[PBEsol] KNaUCl6 [Cm, no. 8]: mean distance between the uranium site and the 6 closest atoms = 2.599 angstrom